1. RbAuBr3 (C2/m): r2SCAN+rVV10 shifted to the HSE06 gap refractive index at 589 nm 1.81